Simulation summary

With MACE-MPA-0 (machine-learned potential), we obtain for V_Cu⁰ in copper(III) fluoride (P6₃22) (copper-rich, 24 atoms/cell) a formation energy of 6.6 eV. With r2SCAN, we obtain for Rbᵢ⁰ in PdRb₂Cl₃I (Amm2) (28-atom simulation cell) a maximum change in position of a host atom of 0.371 angstrom.